Calculated properties

compound & symmetry & case & theory & remark & result & measured \\
\hline
Co2NiCdN & P4/mmm & on the lattice of Co2NiZnN & PBEsol & - & near-Fermi-level density of states (DOS, window half-width ≈ 0.2 eV) 0.931 states/eV per atom; spin polarization near the Fermi level -2.85 %; largest on-site spin moment 0.488 μB & - \\
NbTaW$_{2}$C$_{4}$ & Pmmm, #47 & keeping the Ti$_{2}$TaNbC$_{4}$ lattice & HSE06 & - & near-Fermi-level density of states (DOS, window half-width ≈ 0.2 eV) 0.332 states/eV per atom & - \\
L13 CuPt$_{3}$ & - & - & SOGGA & - & near-Fermi-level density of states (DOS, window half-width ≈ 0.2 eV) 0.827 states/eV per atom; directionally averaged bare plasma frequency 7.495 eV; ⟨ρλ⟩ (orientational average) 5.907 10⁻¹⁶ Ω m² & - \\
Al$_{4}$Pt & R$\bar{3}$m, #166 & - & r²SCAN & - & near-Fermi-level density of states (DOS, window half-width ≈ 0.2 eV) 0.359 states/eV per atom & - \\
WRu2Ni & I4/mmm & - & LDA & - & near-Fermi-level density of states (DOS, window half-width ≈ 0.2 eV) 1.067 states/eV per atom; mean Fermi velocity ⟨v$_{F}$⟩ 3.956 10⁵ m/s & - \\
ZnAu$_{2}$LaGe & I$\bar{4}$m2, #119 & - & PBEsol & - & near-Fermi-level density of states (DOS, window half-width ≈ 0.2 eV) 0.429 states/eV per atom; Voigt–Reuss–Hill shear modulus 26.05 GPa; Hill Young's modulus E$_{H}$ 72.15 GPa; elastic tensor component C$_{11}$ 156.0 GPa; elastic tensor component C$_{12}$ 60.59 GPa; elastic tensor component C$_{13}$ 96.76 GPa & - \\
cobalt monoboride & I4$_{1}$/amd, #141 & - & TPSS & - & near-Fermi-level density of states (DOS, window half-width ≈ 0.2 eV) 0.680 states/eV per atom; structural energy difference relative to the Cmcm form 21.42 meV/atom & - \\
GaFe$_{3}$ & Immm, #71 & +1% [010] uniaxial strain & PBEsol & - & near-Fermi-level density of states (DOS, window half-width ≈ 0.2 eV) 0.777 states/eV per atom; mean Fermi velocity ⟨v$_{F}$⟩ 2.914 10⁵ m/s; spin polarization near the Fermi level -21.95 %; largest on-site spin moment 2.268 μB; strain-induced change in total energy 0.427 meV/atom; uniaxial stress (tension positive) 1.307 GPa & unstrained GaFe3 (Fm-3m): ordered moment = 2.18 μB (for Fe, 298 K, site D) \\
CuCa$_{2}$Sr & P4mm, #99 & - & LDA & - & near-Fermi-level density of states (DOS, window half-width ≈ 0.2 eV) 0.916 states/eV per atom; mean Fermi velocity ⟨v$_{F}$⟩ 3.258 10⁵ m/s & - \\
WLuSr$_{2}$O$_{6}$ & C2/m, #12 & - & HISS & doubtful: the cells may be in different spin or electronic states, so their differences needn't come from the stated change & near-Fermi-level density of states (DOS, window half-width ≈ 0.2 eV) 0.233 states/eV per atom & - \\
Hg₄SSeTe₂ & R3m, no. 160 & at the lattice parameters of Cd₄SSeTe₂ & r²SCAN & - & near-Fermi-level density of states (DOS, window half-width ≈ 0.2 eV) 0.048 states/eV per atom & - \\
vanadium aluminium carbide MAX phase & P6$_{3}$/mmc, #194 & -2% [11$\bar{2}$0] uniaxial strain & PBEsol & - & near-Fermi-level density of states (DOS, window half-width ≈ 0.2 eV) 0.545 states/eV per atom; strain-induced change in total energy 5.015 meV/atom; uniaxial stress (tension positive) -6.755 GPa & - \\
YTiB4 & Immm & - & HISS & - & near-Fermi-level density of states (DOS, window half-width ≈ 0.2 eV) 0.173 states/eV per atom & - \\
V2TaSn & Cmcm & on the lattice of Ti2TaSn & HISS & - & near-Fermi-level density of states (DOS, window half-width ≈ 0.2 eV) 0.572 states/eV per atom & - \\
InAg$_{2}$ & Cmcm, #63 & ε$_{biax}$ = +0.75% in the (001) plane & HSE06 & - & near-Fermi-level density of states (DOS, window half-width ≈ 0.2 eV) 0.243 states/eV per atom; strain-induced change in total energy 0.726 meV/atom; ⟨σ$_{∥}$⟩ (tension positive) 0.829 GPa & - \\
TaRhIrAl & Pmmm & - & LDA & - & near-Fermi-level density of states (DOS, window half-width ≈ 0.2 eV) 0.729 states/eV per atom; mean Fermi velocity ⟨v$_{F}$⟩ 3.980 10⁵ m/s & - \\
AuRu$_{2}$Y$_{3}$ & P4/mmm, #123 & -1.5% [100] uniaxial strain & HSE06 & - & near-Fermi-level density of states (DOS, window half-width ≈ 0.2 eV) 0.360 states/eV per atom & - \\
Nb$_{2}$CN & P3m1, #156 & - & MGGAC & - & near-Fermi-level density of states (DOS, window half-width ≈ 0.2 eV) 0.647 states/eV per atom & - \\
Ru$_{3}$Sc$_{3}$Ge$_{2}$Si & P$\bar{6}$2m, #189 & - & HSE06 & - & near-Fermi-level density of states (DOS, window half-width ≈ 0.2 eV) 0.129 states/eV per atom & - \\
Mo$_{3}$Ru$_{2}$Nb$_{4}$ & P$\bar{3}$m1, #164 & - & optB86b-vdW & - & near-Fermi-level density of states (DOS, window half-width ≈ 0.2 eV) 0.661 states/eV per atom & - \\
ZrAl3-type InPd$_{3}$ & - & +2% strain along [001], no Poisson relaxation & PBEsol & - & near-Fermi-level density of states (DOS, window half-width ≈ 0.2 eV) 0.495 states/eV per atom; strain-induced change in total energy 3.930 meV/atom; uniaxial stress (tension positive) 3.954 GPa & - \\
Ga$_{5}$NiLa & P4/mmm, #123 & - & r²SCAN & - & near-Fermi-level density of states (DOS, window half-width ≈ 0.2 eV) 0.391 states/eV per atom & - \\
AgNi$_{2}$Ir & R$\bar{3}$m, #166 & - & LDA & - & near-Fermi-level density of states (DOS, window half-width ≈ 0.2 eV) 1.290 states/eV per atom; mean Fermi velocity ⟨v$_{F}$⟩ 2.618 10⁵ m/s & - \\
Al$_{5}$RhZr & P4/mmm, #123 & - & rVV10 & - & near-Fermi-level density of states (DOS, window half-width ≈ 0.2 eV) 0.343 states/eV per atom & - \\
L12 Rh$_{3}$Zr & Pm$\bar{3}$m, #221 & - & LDA & - & near-Fermi-level density of states (DOS, window half-width ≈ 0.2 eV) 0.853 states/eV per atom; mean Fermi velocity ⟨v$_{F}$⟩ 4.515 10⁵ m/s & - \\
Ru$_{2}$HfB$_{2}$ & I4/mmm, #139 & at a pressure of 4 GPa & HSE06 & - & near-Fermi-level density of states (DOS, window half-width ≈ 0.2 eV) 0.345 states/eV per atom & - \\
Pt2RhAl & P4/mmm & - & LDA & - & near-Fermi-level density of states (DOS, window half-width ≈ 0.2 eV) 0.673 states/eV per atom; mean Fermi velocity ⟨v$_{F}$⟩ 4.876 10⁵ m/s & - \\
AlPtRhMn & F$\bar{4}$3m, #216 & - & r²SCAN & - & near-Fermi-level density of states (DOS, window half-width ≈ 0.2 eV) 0.270 states/eV per atom; mean Fermi velocity ⟨v$_{F}$⟩ 6.928 10⁵ m/s; spin polarization near the Fermi level 42.51 %; largest on-site spin moment 4.027 μB & - \\
PdTi$_{2}$Sb$_{3}$ & P$\bar{4}$m2, #115 & - & HSE06 & - & near-Fermi-level density of states (DOS, window half-width ≈ 0.2 eV) 0.461 states/eV per atom & - \\
full-Heusler Fe$_{2}$MnSi & - & -1.5% [001] uniaxial strain & r²SCAN & - & near-Fermi-level density of states (DOS, window half-width ≈ 0.2 eV) 0.708 states/eV per atom; mean Fermi velocity ⟨v$_{F}$⟩ 1.724 10⁵ m/s; spin polarization near the Fermi level 98.71 %; largest on-site spin moment 2.800 μB; strain-induced change in total energy -2.485 meV/atom; uniaxial stress (tension positive) 0.642 GPa & - \\
Cr$_{7}$Mo & I4/mmm, #139 & ε$_{biax}$ = -2% in the (001) plane & PBEsol & - & near-Fermi-level density of states (DOS, window half-width ≈ 0.2 eV) 0.721 states/eV per atom; strain-induced change in total energy 17.36 meV/atom; ⟨σ$_{∥}$⟩ (tension positive) -11.97 GPa & - \\
Mo$_{2}$V & C2/m, #12 & - & optB86b-vdW+SOC & - & near-Fermi-level density of states (DOS, window half-width ≈ 0.2 eV) 0.575 states/eV per atom & - \\